Simulation summary

PBE predicts that TmMgIn (space group P-62m) has a modulus of rigidity of 40 GPa and an E-modulus of 97 GPa.